Calculated properties

With harmonic transition-state theory on r2SCAN+rVV10//rev-vdW-DF2, we obtain for the reaction N2H4* → 2 NH2* on Ru(10-15) precovered with 1.8 PhEt per nm² (1.69 nm² cell, PhEt: ethylbenzene) (remark: the same calculation in rev-vdW-DF2 missed its lab check on clean surfaces' barriers) a decadic logarithm of the forward rate coefficient in s⁻¹ at 200 °C of 10.1, a decadic logarithm of the forward rate coefficient in s⁻¹ at 300 °C of 10.7, a decadic logarithm of the forward rate coefficient in s⁻¹ at 400 °C of 11.1 and a log10 of the reverse rate constant in s⁻¹ at 300 °C, per site at unit coverages of -14.7.
With rev-vdW-DF2 on r2SCAN+rVV10 geometries, we obtain for the reaction Si-O + H2S → Si-SH + H-O of one molecule with one Si-O bond in H-free a-SiO_xC_y with 9 at.% C (cell composition Si₄₂C₁₀O₆₄) (at one 1.63 Å bond picked as typical, with the attacked Si bonded to 4 O, and the leaving O to 2 Si at an angle of 134° to the bond) (remark: the same calculation in r2SCAN+rVV10 missed its lab check on reaction energies; the glass is a bond-switching model) a reaction energy relative to the gas-phase molecule and the pristine glass (negative = exothermic) of 1.53 eV.
With HSE06 on r2SCAN geometries, we obtain for an O atom (bonded to 2 Ga and 1 Zn at 1.89 to 1.97 Å) in amorphous Ga-Zn oxide (Ga:Zn = 1:2) (defect-free, quenched sample 5) (remark: such values missed their lab check; a learned potential made the glass) an electric quadrupole coupling constant C_Q of the O-17 nucleus of 4.39 MHz.
With HSE06 on r2SCAN geometries, we obtain for an additional ruthenium atom in the amorphous WO₃ matrix (charge +3, Fermi level at mid-gap, mean over cells' lowest sites) (remark: not checked against measurements; a learned potential made the glass; the glass settled further in some cells) a solution energy with a gas-phase Ru atom as reference of -8.04 eV.
With PBEsol on r2SCAN+rVV10 geometries, we obtain for a suspended 6-cation-layer-thick membrane cut parallel to the (010) plane of polar orthorhombic HfO₂ (Pmn2_1) (indexed on a 3.4 × 5.1 × 3.8 Å cell, with 1 H2O taken up on each face per 26 Å² cell) (remark: not checked against measurements; sensitive to the arrangement of H) a size of the vacuum-level shift from one face to the other of 0.01 eV.
With r2SCAN+rVV10, we obtain for the etch step (*Si)3Si• + PF5(g) → (*Si)3SiF + PF4(g) (the dangling bond taking F from PF5) on Si(111) with every top Si atom bearing a single F (1.15 nm² cell) (remark: a structure isn't fully relaxed) a zero-point contribution to the energy of the transition state above the separated reactants of -0.02 eV, a ZPE correction to E_ads before reaction of 0.01 eV and a ZPE(separated products) − ZPE(separated reactants) of -0.06 eV.
With collision-limit rate theory on PBE0-D3(BJ)//ωB97X-D3(BJ), we obtain for the gas-phase protolysis Cu(hfac)(vtms) + CH3OH → Cu(CH3O)(vtms) + Hhfac (Hhfac: hexafluoroacetylacetone (enol), hfac: hexafluoroacetylacetonate, vtms: vinyltrimethylsilane, SiC5H12) (remark: the same calculation in ωB97M-V missed its lab check on rates; no saddle was found, and the real rate may be far lower) an upper limit to log₁₀ k at 100 °C (high-pressure limit, k in cm³ molecule⁻¹ s⁻¹) of -27.2, an upper limit to log₁₀ k at 200 °C (high-pressure limit, k in cm³ molecule⁻¹ s⁻¹) of -23.1, an upper limit to log₁₀ k at 300 °C (high-pressure limit, k in cm³ molecule⁻¹ s⁻¹) of -20.4 and an upper limit to log₁₀ k at 400 °C (high-pressure limit, k in cm³ molecule⁻¹ s⁻¹) of -18.5.
With B3LYP-D4/C-PCM, we obtain for OH⁻ attack on cluster-modeled low-k organosilicate (Si(CH₃)(OH)₂-OSiH₃) in water with Si-O bond rupture (1 further explicit water, etchant at 1 mol/L, associative path) (remark: this method missed its lab check; with so few waters the barrier may be far off) a Gibbs energy change at 25 °C on going from the structure at the foot of the ωB97M-V barrier to the one at its top of 65.8 kJ/mol.
With HSE06 on r2SCAN geometries, we obtain for an H atom (of a hydroxyl; nearest O at 0.972 and 2.05 Å; its O has In at 2.19 Å (which has 5 O), In at 2.21 Å (6 O)) at interstitial H (charge +1; as a hydroxyl; nearest metals In at 2.4 Å, In at 2.6 Å, Ga at 2.8 Å, In at 2.8 Å and In at 3.0 Å) in amorphous In-Ga-O with In:Ga = 3:1 (remark: such values missed their lab check, which had only other elements; a learned potential made the glass; includes a lasting rearrangement of the glass) a ²H quadrupole coupling C_Q (eQV_zz/h) of 0.280 MHz and an electric field gradient asymmetry parameter of 0.04.
With r²SCAN, we obtain for Ti₂AlC in P6₃/mmc (MAX-phase structure, in shear on (0001) along [1-100], other stresses relaxed) a true shear stress at a shear strain of 1.4% of 1.67 GPa, a true shear stress at a shear strain of 3.5% of 4.08 GPa, a true shear stress at a shear strain of 7% of 7.58 GPa, a true shear stress at a shear strain of 8.8% of 8.86 GPa, a true shear stress at a shear strain of 10.5% of 9.72 GPa and a true shear stress at a shear strain of 11.5% of 9.87 GPa.
With LAK on r2SCAN geometries, we obtain for a Zn atom (bonded to 4 O; 3.13 Å from the defect) at an O vacancy (charge +2; the missing O was bonded to 3 In and 1 Zn; nearest metals Zn at 2.1 Å, In at 2.5 Å, In at 2.6 Å, In at 2.8 Å and Zn at 3.1 Å) in a-InGaZnO (In:Ga:Zn = 5:1:3) (remark: such values missed their lab check; a learned potential made the glass; includes a lasting rearrangement of the glass) an electric quadrupole interaction constant C_Q(⁶⁷Zn) of -5.8 MHz.
Calculations on an O atom (of a hydroxyl; neighbours Ga at 1.93 Å (which has 5 O), In at 2.41 Å (7 O); H at 0.971 Å; 0.97 Å from the defect) at interstitial H (charge +1; as a hydroxyl; nearest metals Ga at 2.3 Å, In at 2.7 Å, Ga at 3.1 Å, In at 3.3 Å and Ga at 3.3 Å) in amorphous In-Ga oxide (In:Ga = 1:2) (1 eV broadening, energy scale calibrated to ZnO's measured peak) with r2SCAN with a full core hole (remark: such values missed their lab check; a learned potential made the glass) yield an O K-edge absorption onset at a cross section of 0.25 Mb of 533.71 eV, an intensity-weighted mean energy of the O K-edge absorption (528–548 eV) of 538.96 eV, an O K-edge XANES peak energy (peak 1 of 3) of 535.7 eV, a hν at the 2nd of 3 O K-edge absorption maxima of 538.9 eV and a photon energy at the 3rd of 3 O K-edge absorption maxima of 546.2 eV.
With DD-PBE0, we obtain for fluorine incorporated in place of oxygen in an amorphous oxide of In, Ga and Zn in the atomic ratio 5:1:6 (at an O site originally bonded to In at 1.99 Å, In at 2.19 Å, In at 2.20 Å, In at 2.24 Å) (remark: a learned potential made the glass; not checked against measurements; one site in one model) a Fermi level, counted upwards from the conduction band minimum, at which the ion takes two electrons and parts into a neutral O vacancy and a distant ion (charge +1) of -0.23 eV.
With RPBE on rescaled rev-vdW-DF2 geometries, we obtain for the Al-terminated NiAl(100) surface with one Al atom at 2.9 Å depth replaced by Ag (remark: the same calculation in rev-vdW-DF2 missed its lab check on pure metals; the clean slab may be magnetic) a substitution energy E_sub (Ag on the Al site, elemental solid reference states) of 1.32 eV.
With r²SCAN, we obtain for substitutional Sc on the Ti site in anatase TiO₂ (net spin 0 μB at charge +1 and 1 μB at charge 0) (remark: the same atoms are lower as another defect; the spin is unsure; may be a broken-symmetry spin state; the carrier's state changes on the way, so the curve is extrapolated; the carrier changes its orbital on the way; from an extrapolated curve; such barriers missed their lab check, and real ones can be far lower) a classical barrier for electron capture at charge state +1 (configuration-coordinate diagram) of 0.58 eV and a Marcus barrier for electron capture in charge state +1 of 0.83 eV.
With r2SCAN ΔSCF on r2SCAN+rVV10 geometries, we obtain for a C atom (bonded to N and 3 C; C-N 1.49 Å, C-C 1.53 Å) of intact adsorbed SiH2(NHtBu)2 on NiSi(010) (clean surface, Pnma indexing, b = shortest axis) (coverage 0.44 per nm²) (remark: not checked against measurements; the thin slab distorts; the surface is metastable, as it has a lower form) a core-level C 1s binding-energy shift (relative to C bonded to N and 3 C in gaseous SiH2(NHtBu)2, after adding the adsorbate-free surface's work function) of -0.17 eV, an initial-state part of the C 1s shift (relative to C bonded to N and 3 C in gaseous SiH2(NHtBu)2, after adding the adsorbate-free surface's work function) of 1.24 eV and a final-state (screening) part of the C 1s shift (relative to C bonded to N and 3 C in gaseous SiH2(NHtBu)2, after adding the adsorbate-free surface's work function) of -1.41 eV.
With RPBE on r2SCAN+rVV10 geometries, we obtain for a wurtzite Al₀.₆₇Sc₀.₃₃N(0001) capacitor with short-circuited W(110) electrodes (8 cation planes thick, ordered alloy with zigzag chains of the rarer cation, bcc W strained to fit the film, abrupt single-domain model, with 1 N added for each outermost cation at its top interface, at the top electrode) (remark: the same calculation in r2SCAN+rVV10 missed its lab check; an electrode reconstructed; includes any change in the interface's bonding) a change in electron Schottky barrier height on polarization reversal (P away from minus toward the electrode) of 0.42 eV.
With rev-vdW-DF2, we obtain for the band of the antisymmetric deformation of CH3 bonded to C (2 modes per cell) at the reacting site after the step Hf-O-H* + ZnEt2 → Hf-O-ZnEt* + C2H6 (earlier: HfCl4 binds at O-H and loses Cl as HCl, then H2O replaces the grafted group's Cl with OH, releasing HCl (three times)) on α-cristobalite SiO₂(101) surface with 4.9 single silanol groups per nm² (1.6 nm² cell) (remark: not checked against measurements; the product may have lower forms) an infrared intensity per cell for polarization perpendicular to the surface of 3.4 km/mol.
With PBE0-D3(BJ) on r2SCAN+rVV10 geometries, we obtain for the reaction P-O + H2S → P-SH + H-O of one molecule with one P-O bond in borophosphosilicate glass with three B and two P to 14 Si (modelled as Si28B6P4O75) (at one 1.57 Å bond picked for a low transition state and for a low product, with the attacked P bonded to 4 O, and the leaving O to 1 P and 1 Si at an angle of 151° to the bond) (remark: the glass is a bond-switching model) a computed band gap at Γ of the host cell before the molecule is added of 7.81 eV, a computed Γ-point band gap of the supercell in the pre-reaction complex of 5.95 eV and a computed product-state energy gap of the cell at the Gamma point of 7.18 eV.
With r2SCAN+rVV10, we obtain for SiMe3Cl adsorbed on β-Si3N4(10-10) with 4.5 NH2 and 4.5 NH per nm² (coverage 0.76 per nm², intact) (remark: not checked against measurements) an adsorbate binding energy Eb (more negative = stronger binding) of -0.60 eV.
Calculations on AlH2(EtCp) adsorbed on Al/Ru-terminated RuAl(110) with optB88-vdW//rev-vdW-DF2 (remark: the same calculation in rev-vdW-DF2 missed its lab check on binding energies; an adsorbate's ring lies on the surface, and has nearly left its metal) yield a Gibbs free energy change on adsorption (harmonic) at 200 °C and 10 Pa of -2.70 eV, a Gibbs free energy change on adsorption (harmonic) at 300 °C and 10 Pa of -2.38 eV and a Gibbs free energy change on adsorption (harmonic) at 400 °C and 10 Pa of -2.07 eV.
Calculations on Os diffusion via vacancies in Ag in Fm3̄m (on Ag's site, paired with a vacancy of Ag) with optB86b-vdW on r2SCAN geometries (remark: the same calculation in r2SCAN missed its lab check on differences between solutes) yield a Q with thermal equilibrium vacancies of 2.49 eV and a Q at fixed vacancy concentration of 1.55 eV.
Calculations on a freestanding (001) thin film (t = 2.95 nm) of NbAs in I4₁md (20 atomic layers, unlike faces with the top one Nb-terminated, with 8.3 F atoms/nm² adsorbed in an ordered layer on the top face, 300 K, current along the more conductive in-plane <100> axis) with r²SCAN (remark: not checked against measurements) yield a conductance per unit width in the ballistic limit (Fermi energy shifted by -0.2 eV) of 13.7 G₀/nm, a conductance per unit width in the ballistic limit (Fermi energy shifted by -0.1 eV) of 11.7 G₀/nm, a conductance per unit width in the ballistic limit (Fermi energy shifted by +0.1 eV) of 6.34 G₀/nm and a conductance per unit width in the ballistic limit (Fermi energy shifted by +0.2 eV) of 6.20 G₀/nm.
With GGA-PBEsol, we obtain for interstitial B at the coincidence interface of Pnma NiSi(010) with Ta-terminated WC-type TaN(0001) (one solute atom per 1.42 nm², matched at 5:19 surface cells, rotated by 7.4°, TaN strained by 3.5% and -3%) (remark: the same calculation in r2SCAN missed its lab check; an idealized interface, with no sites tried inside the TaN; the conductor would break within itself first) a Rice-Wang change in cleavage work per impurity atom (negative when embrittling), impurity left on the NiSi side of the cleaved interface of 0.03 eV.
Calculations on the reaction Ir(CH2CHCH2)2* + O* → Ir(CH2CHCH2)(CH2CHCH)* + OH* on Ir(100) with optB88-vdW//rev-vdW-DF2 (remark: this method puts whole depositions too far uphill) yield a ΔE_rxn (species adsorbed separately) of -0.39 eV.
Calculations on thermally activated ALD of MoSi₂ on the silicon-terminated (101̄1) plane of its hexagonal form, dosing MoCl₄ and then Si₃H₈ (doses: 10 Pa for 2 s then 100 Pa for 10 s, with 5 s purges) with a mean-field microkinetic model on rev-vdW-DF2 (worse than guessing on published processes) (remark: this model missed its lab check; some by-products' volatility is assumed; saturation is unsure, as dense layers rebuild the surface; self-limited growth; the amount may depend on the film's assumed reach) yield a net GPC (Mo, 300 °C) of 13 atoms/nm², a net GPC (Si, 300 °C) of 26 atoms/nm², a net GPC (Mo, 400 °C) of 16 atoms/nm² and a net GPC (Si, 400 °C) of 32 atoms/nm².
Calculations on Ru on Si's site in 4H-SiC in P63mc (4H polytype, charge -1, spin 1/2, on the hexagonal site of Si, about Cs symmetry, nucleus: Ru with 4 C at 2.00 to 2.07 Å, part of the defect and with the most spin) with HSE06 (remark: not checked against measurements) yield a CQ(¹⁰¹Ru) of -237 MHz and an asymmetry parameter η of 0.11.
Calculations on layer-ordered lanthanum-substituted HfO₂ in the polar oIII phase (Pca2_1, 12.5 cat.% dopant filling consecutive cation planes in turn normal to a, compensated by V_O on 3.12% of the O sublattice) (stress-free, Hf28La4O62 cell, single domain, axis 1 the long one and 3 along the polarization as counted from fluorite) with LDA (remark: not checked against measurements) yield a piezoelectric modulus d33 of -0.9 pm/V, a piezoelectric modulus d31 of 1.1 pm/V, a piezoelectric modulus d32 of -1.9 pm/V, a piezoelectric modulus d15 of 2.1 pm/V, a piezoelectric modulus d24 of 12.1 pm/V and a d33,f of a substrate-clamped film along the c axis of -1.24 pm/V.
With PBE0-D3(BJ)//ωB97X-D3(BJ), we obtain for the metathesis reaction WOF₄ + In(CH₃)₃ → WO(CH₃)F₃ + In(CH₃)₂F in the gas phase (remark: not checked against measurements) a ΔHr(T = 298 K) of 15.6 kJ/mol.
Calculations on Re on Cu's site in CuAl2 in I4/mcm with r²SCAN (remark: not checked against measurements) yield a solution energy of Re relative to bulk Re and bulk Cu of 0.55 eV.
With r²SCAN, we obtain for P at the coincidence interface of Ir(111) with TiN(001) (one solute atom per 1.02 nm², matched at 16:11 surface cells, rotated by 4.3°, TiN strained by 3.6% and 0.3%) (remark: not checked against measurements; an idealized interface, with no sites tried inside the TiN) a free-surface segregation energy of a substitutional solute in iridium, segregated to the Ir fracture surface (negative if bound) of -3.59 eV.
Calculations on Re single atom on a free-standing 1H-WSe₂ monolayer with a single O-for-Se substitution in the top Se layer (at the transition state for passing through) with r2SCAN+rVV10 yield a r_min(Re–Se) of 2.45 angstrom and a sheet deformation energy of 6.40 eV.